Computed values

Within r2SCAN, MnFe2Ga3O9 [Cmcm] is found to have a largest spin moment on one atom of 3.950 μB.
Mg3Zr2O7 [I4/mmm] was studied in PBEsol, where its formation energy equals -2.60 eV per atom.
Li2TaNbO6 [R3] was studied in PBEsol (remark: doubtful: it includes the strain energy of another functional's geometry), where its formation energy equals -2.68 eV per atom.
Within PBEsol, InAlMgO4 [R3m] is found to have a calculated band gap of 2.37 eV.
Within HSE06@PBE, a 2D slab of GeS (germanium(II) sulfide) is found to have a calculated band gap of 1.86 eV.
HfGeO4 (hafnium germanate) [R-3m] was studied in CHGNet 0.3.0 (machine-learned potential), where its lowest optical phonon at the zone centre (negative if imaginary) equals 20.22 cm⁻¹.
Within MACE-MPA-0 (machine-learned potential), AlBSb2 [Pmma] (remark: doubtful: it includes the strain energy of another functional's geometry) is found to have a formation energy of 0.63 eV per atom.
A 2D slab of WSSe was studied in Stillinger-Weber (force field) (remark: without LO-TO splitting), where its highest zone-center phonon frequency equals 483 cm⁻¹.
Within PBE, AuNi [P4/mmm] is found to have an elastic constant C13 of 158.7 GPa, an elastic constant C33 of 160.7 GPa, an elastic constant C44 of 92.22 GPa, a largest spin moment on one atom of 0.372 μB, a Drude plasma energy (mean over directions) of 5.609 eV and a Drude plasma energy (in the basal plane) of 5.525 eV.
SnNiPF [P4/mmm] (pressurized to 12 GPa) was studied in PBE, where its volume equals 15.1 Å³ per atom.
Within PBE, ZrTiO4 [P-4m2] (at 2 GPa) is found to have a change in volume of -1.347 %.
In2PSb [P3m1] was studied in PBEsol, where its volume equals 29.8 Å³ per atom.